Formula & System & Method & Remark & Number of contacts from film Zr to electrode Al, normalized by interface area [per nm²] & Minimum distance between Zr in the film and Al in the electrode [Å] & Average length of interfacial contacts between Zr atoms of the film and Al atoms of the electrode [Å] & Number of contacts from film Hf to electrode Al, normalized by interface area [per nm²] & Minimum distance between Hf in the film and Al in the electrode [Å] & Average length of interfacial contacts between Hf atoms of the film and Al atoms of the electrode [Å] \\
\hline
short-circuited CoAl(110)/Hf$_{0.5}$Zr$_{0.5}$O$_2$(001)/CoAl(110) capacitor with a ferroelectric Pca2_1 film & 8 cation planes thick, ordered alloy, CsCl-type CoAl strained to fit the film, abrupt single-domain model, polarization counted from cubic fluorite, at the interface that the polarization points away from & r²SCAN+rVV10 & not checked against measurements; the electrode is strained by up to 6.9% & 6.3 & 2.94 & 3.15 & 8.8 & 3.10 & 3.28 \\